GW (G0W0@PBE) predicts that rock salt magnesium selenide (+1.8% [110]/[001] shear strain) has a calculated smallest direct gap of 3.764 eV. In experiments on unstrained MgSe (zinc blende, F-43m), the band gap is 4.05 eV (300 K).

PBEsol gives AlY3GeO8 (space group #8) a calculated smallest direct gap of 2.912 eV.

SCAN+rVV10 predicts that OsGa3 intermetallic (space group #136) (under biaxial strain of -1.2% in the (001) plane) has a calculated smallest direct gap of 1.032 eV.

M11-L predicts that the yttrium molybdenum nitride YMoN3 (space group #40) has a calculated smallest direct gap of 1.896 eV.

RS-DDH predicts that AcOH (space group R-3m) has a calculated smallest direct gap of 5.557 eV.

mBJ gives PtTeO4 (space group #82) a calculated smallest direct gap of 1.456 eV.

LDA gives BaAl2O4 (space group P6322) a calculated smallest direct gap of 4.018 eV. In the lab, BaAl2O4 (P63) shows a band gap of 5.8 eV (approximate).

HSE06 predicts that cubic spinel zinc germanate has a calculated smallest direct gap of 3.470 eV. In experiments on Zn2GeO4 (R-3), the band gap is 4.68 eV.

DD-PBE0 gives the scandium indium aluminum nitride ScIn2AlN4 (space group #166) (under biaxial strain of +2.4% in the (0001) plane) a calculated smallest direct gap of 2.492 eV.

mBEEF gives cotunnite-type stannous chloride (space group #62) a calculated smallest direct gap of 3.865 eV. As measured, it has a band gap of 3.9 eV.

LDA gives MgPb3Se2Te2 (space group #160) (under biaxial strain of -1% in the (10-10) plane) a calculated smallest direct gap of 0.386 eV.

r²SCAN0 predicts that the scandium nickel arsenide ScNiAs (space group #216) (under biaxial strain of -1% in the (001) plane) has a calculated smallest direct gap of 2.220 eV.

GW (G0W0@HSE06) predicts that InAg2BS4 (space group #82) ((001) biaxial strain, ε∥ = +3%, ε⊥ = 0) has a calculated smallest direct gap of 2.512 eV.

r2SCAN predicts that the copper titanium telluride Cu4TiTe4 (space group #121) (+0.75% strain applied along the [110] axis) has a calculated smallest direct gap of 1.315 eV.

HSE06 gives GaAl3In2As4P2 (space group #8) (pressurized to 1 GPa) a calculated smallest direct gap of 1.457 eV.

optB88-vdW predicts that Sn3Se4TeS (space group #8) has a calculated smallest direct gap of 0.564 eV.